HSE06 at r²SCAN's lattice run on hafnium oxide HfO2 [Pca21], N–Sr defect pair (N_O–Sr_Hf), charge 0, at a 3-fold site of O, C1 symmetry finished: N–O bond length at the defect = 1.375 Å